DFT results

Compound	Space group	System	Theory	Remark	Result
Sn2RuY(001) surface	Cmcm	14.7 Å thick	MS0	doubtful: it includes the strain energy of another functional's geometry	surface energy γ 1.33 J/m²
TiNiLa2O6	R-3	neutral interstitial Li (Li(i)), supercell size: 30 atoms	r2SCAN	not the ground state	M_tot per cell 5 μ_B; maximum atom-resolved spin moment 1.605 μ_B
Cu2GeS3(100) surface	Cmc2_1	11.0 Å thick	r2SCAN	-	surface energy γ 0.29 J/m²
YPt2Sn	-	(10-10) film, about 12 Å thick, with Ni for the outermost Pt	HSE06	-	work function φ 3.38 eV
SrB2NbO6	R-3	neutral vacancy on the O sublattice (VO), supercell size: 30 atoms	r2SCAN	-	N(E) within ~0.4 eV of E_F 0.363 states/eV per atom
InPd3Mg4	P4/mmm	Sn at the Mg position (SnMg), substituted fraction x = 1/16	HSE06	-	N(E) within ~0.4 eV of E_F 0.285 states/eV per atom
Ag2Cu3Al8	Cmmm	neutral Al vacancy (11-fold site), 26-atom cell	HSE06	-	N(E) within ~0.4 eV of E_F 0.230 states/eV per atom
Ga2SbS4	I4/m	(100) surface, 14.4 Å film	rev-vdW-DF2	-	N(E) within ~0.2 eV of E_F 0.656 states/eV per atom
Ga5Mn2Ti(100) surface	I4/mmm	9.5 Å thick	HSE06	doubtful	work function φ 4.38 eV
Cs3Rb2I5	-	(100) film, about 8 Å thick ({211} on the underlying cubic axes), with Tl for the outermost Cs	sX-LDA	-	calculated direct band gap 2.569 eV
Al3Ni2Nb	P4/mmm	-	r²SCAN+rVV10	doubtful: it includes the strain energy of another functional's geometry	formation energy from the elements -0.59 eV per atom
Zr2V3Pt	P63/mmc	(10-10) surface, 4.4 Å film	r2SCAN	-	mean distance to the closest neighbouring atom 2.462 Å; slab thickness between the outermost nuclei 2.800 Å; separation of the closest pair of atoms 2.241 Å